| Formula | Case | Theory | Remark | Result |
|---|---|---|---|---|
| a-SiC:H with 42 at.% H (modeled as Si<sub>40</sub>C<sub>44</sub>H<sub>60</sub>) | reaction Si-CH3 + NH3 → Si-NH2 + CH4 of one molecule with one Si-CH3 bond, at one 1.86 Å bond picked for a low product, with the attacked Si bonded to 4 C, and the leaving C to 3 H and 1 Si at angles of 107°, 113° and 114° to the bond | PBE0-D3(BJ) on r2SCAN+rVV10 geometries | not checked against measurements; the glass is a bond-switching model | ΔE(free molecule + empty glass → pre-reaction complex) 0.32 eV |
| O vacancy defect near the interface of an amorphous Al<sub>2</sub>O<sub>3</sub> film with a β-Ga<sub>2</sub>O<sub>3</sub>(-201) substrate | 0.8 Å into the β-Ga2O3 from interface 2, at a site bonded to 3 Ga, Fermi level at the VBM of β-Ga2O3, against O2 molecules | r²SCAN | one site in one model; includes a wider rearrangement of the stack; not checked against measurements | defect formation energy E<sub>f</sub> for q = +2 0.35 eV |
| surface reaction CH(a) → C(a) + H(a) on the Mo(321) facet | - | RPBE//rev-vdW-DF2 | - | forward activation barrier from the adsorbed reactant 0.76 eV |
| a-TiO<sub>2</sub> (4.1 OH/nm²) | reaction O-[C5H13O2Si]* + MoCl5 → O-MoCl4* + [C5H13O2Si]Cl at a full inhibitor layer of trimethoxy(propyl)silane (bound by Si(nPr)(OMe)3 + H* → SiC5H13O2* + CH4O; 2.0 per nm²), 1.46 nm² surface unit cell, gas-phase pressure of 10 Pa | transition-state theory on HSE06-D3(BJ)//r2SCAN+rVV10 | not checked against measurements; an unconfirmed saddle; one patch of a glass that a learned potential made; with estimated vibrations | log10(net TOF / s⁻¹) at 250 °C, without competing reactions -9.9; log10(net TOF / s⁻¹) at 400 °C, without competing reactions -8.0; log10(net TOF / s⁻¹) at 550 °C, without competing reactions -6.8 |